Simulation summary

proton-transfer transition state of the gas-phase ligand exchange ZrF₄ + HN(CH₃)₂ → Zr(N(CH₃)₂)F₃ + HF, on the singlet potential energy surface; ωB97X-D3(BJ); r_H–F (forming bond) 0.94 angstrom; forming-bond H-F Mayer BO 0.92
the reactant complex of the gas-phase protolysis RhF6 + CH3SH → Rh(CH3S)F5 + HF, quartet; ωB97X-D3(BJ); hydrogen–fluorine distance for the bond that the reaction forms 1.56 angstrom; MBO of the H–F bond that forms in the reaction 0.12
the reactant complex of the gas-phase protolysis InF3 + HBr → InBrF2 + HF, singlet; ωB97X-D3(BJ); hydrogen–fluorine distance for the bond that the reaction forms 2.30 angstrom; MBO of the H–F bond that forms in the reaction 0.02
reactant-side complex (gas-phase protolysis, In(CH₃O)₂F + CH₃OH → In(CH₃O)₃ + HF), 2S+1 = 1; ωB97X-D3(BJ); hydrogen–fluorine distance for the bond that the reaction forms 2.20 angstrom; MBO of the H–F bond that forms in the reaction 0.04
transition state for conversion of Ru(OH)₂F₃ and H₂O into Ru(OH)₃F₂ and HF by homogeneous vapor-phase protonolysis, doublet-state reaction; ωB97X-D3(BJ); r_H–F (forming bond) 1.17 angstrom; forming-bond H-F Mayer BO 0.46
the reactant complex of the gas-phase protolysis Ir(OH)2F4 + H2O → Ir(OH)3F3 + HF, quartet; ωB97X-D3(BJ); hydrogen–fluorine distance for the bond that the reaction forms 2.15 angstrom; MBO of the H–F bond that forms in the reaction 0.00